Within r2SCAN, Ta₂IrAl₃ (No. 194) (remark: metallic, and in good metals electrons carry most of the heat) is found to have an electronic thermal conductivity by Wiedemann Franz at 300 K of 16 W/(m K), a bulk over shear modulus of 1.69, a longitudinal sound speed of 5.60 km/s, a transverse sound speed of 3.22 km/s, a mean sound speed of 3.57 km/s, a Debye temperature of 429 K and a minimum lattice thermal conductivity of 1.1 W/(m K).
Ta₂WB₂ (No. 127) was studied in r2SCAN (remark: metallic, and in good metals electrons carry most of the heat), where its electronic thermal conductivity by Wiedemann Franz at 300 K equals 37 W/(m K), its bulk over shear modulus equals 1.37, its longitudinal sound speed equals 6.24 km/s, its transverse sound speed equals 3.80 km/s, its mean sound speed equals 4.20 km/s, its Debye temperature equals 543 K and its minimum lattice thermal conductivity equals 1.5 W/(m K).
SrMgCu₂Ga₂ (No. 164) was studied in r2SCAN (remark: metallic, and in good metals electrons carry most of the heat), where its electronic thermal conductivity by Wiedemann Franz at 300 K equals 63 W/(m K), its bulk over shear modulus equals 1.58, its longitudinal sound speed equals 4.67 km/s, its transverse sound speed equals 2.73 km/s, its mean sound speed equals 3.03 km/s, its Debye temperature equals 335 K and its minimum lattice thermal conductivity equals 0.78 W/(m K).
Ti₂PtAl₃ (No. 65) was studied in r2SCAN (remark: metallic, and in good metals electrons carry most of the heat), where its electronic thermal conductivity by Wiedemann Franz at 300 K equals 29 W/(m K), its bulk over shear modulus equals 1.73, its longitudinal sound speed equals 6.17 km/s, its transverse sound speed equals 3.53 km/s, its mean sound speed equals 3.92 km/s, its Debye temperature equals 469 K and its minimum lattice thermal conductivity equals 1.2 W/(m K).
Ca₂Ni₂Zn₃ (No. 12) was studied in r2SCAN (remark: metallic, and in good metals electrons carry most of the heat), where its electronic thermal conductivity by Wiedemann Franz at 300 K equals 41 W/(m K), its bulk over shear modulus equals 2.06, its longitudinal sound speed equals 4.57 km/s, its transverse sound speed equals 2.48 km/s, its mean sound speed equals 2.77 km/s, its Debye temperature equals 315 K and its minimum lattice thermal conductivity equals 0.77 W/(m K).
ZrCu₂P₂ (No. 164) was studied in r2SCAN (remark: metallic, and in good metals electrons carry most of the heat), where its electronic thermal conductivity by Wiedemann Franz at 300 K equals 33 W/(m K), its bulk over shear modulus equals 2.05, its longitudinal sound speed equals 6.13 km/s, its transverse sound speed equals 3.33 km/s, its mean sound speed equals 3.72 km/s, its Debye temperature equals 445 K and its minimum lattice thermal conductivity equals 1.1 W/(m K).
Within r2SCAN, Sc₃Ni₂Cu (No. 123) (remark: metallic, and in good metals electrons carry most of the heat) is found to have an electronic thermal conductivity by Wiedemann Franz at 300 K of 55 W/(m K), a bulk over shear modulus of 2.46, a longitudinal sound speed of 5.56 km/s, a transverse sound speed of 2.85 km/s, a mean sound speed of 3.20 km/s, a Debye temperature of 378 K and a minimum lattice thermal conductivity of 0.99 W/(m K).
MnFeCo2 (P4/mmm) was studied in r2SCAN (remark: metallic, and in good metals electrons carry most of the heat), where its electronic thermal conductivity by Wiedemann Franz at 300 K (PBEsol) equals 99 W/(m K), its bulk over shear modulus equals 1.65, its longitudinal sound speed equals 6.69 km/s, its transverse sound speed equals 3.87 km/s, its mean sound speed equals 4.30 km/s, its Debye temperature equals 567 K and its minimum lattice thermal conductivity equals 1.6 W/(m K).